{"compound": "Ag₂CuTaTe₄", "space_group": "No. 111", "system": "at T = 600 K", "method": "r²SCAN+rVV10", "frequency ω at which the normalized cumulative κL of 100 nm grains reaches 50% [cm-1]": 25, "frequency ω at which the normalized cumulative κL of 100 nm grains reaches 90% [cm-1]": 49}
{"compound": "CaMg₂Ti₂O₇", "space_group": "No. 36", "system": "at T = 300 K", "method": "DFT-r2SCAN", "frequency ω at which the normalized cumulative κL of 100 nm grains reaches 50% [cm-1]": 94, "frequency ω at which the normalized cumulative κL of 100 nm grains reaches 90% [cm-1]": 290}
{"compound": "TlPO4", "space_group": "Cmcm", "system": "at 300 K", "method": "DFT-r2SCAN", "frequency ω at which the normalized cumulative κL of 100 nm grains reaches 50% [cm-1]": 64, "frequency ω at which the normalized cumulative κL of 100 nm grains reaches 90% [cm-1]": 223}
{"compound": "Ba₃CaMo₂O₉", "space_group": "No. 5", "system": "at T = 600 K", "method": "r²SCAN+U", "frequency ω at which the normalized cumulative κL of 100 nm grains reaches 50% [cm-1]": 63, "frequency ω at which the normalized cumulative κL of 100 nm grains reaches 90% [cm-1]": 319}